formula; space group; method; D(E) averaged from about 0.4 eV below to about 0.4 eV above E_F [states/eV per atom]; ω_max(Γ) of the simulation cell [cm-1]; excess enthalpy over a mechanical mixture of P4/mmm MgZr2In and P4/mmm MgHf2In [meV per atom]
MgHfZrIn; P2/m; r²SCAN; 0.762; 272.1; -3.146